Compound; Case; Functional; Remark; Most stable charge state for E_F at the valence band maximum of monolayer MoS2 [e]; Energetically most favourable defect charge with the Fermi level at the CB edge of a single MoS2 layer [e]
an S vacancy with added 2 F near the interface of amorphous Al2O3 on monolayer MoS2; 1.5 Å into the monolayer MoS2 from interface 1; HSE06+D3(BJ); "one site in one model; shallow levels aren't counted; includes a wider rearrangement of the stack; its depth differs with its charge"; 0.00; -2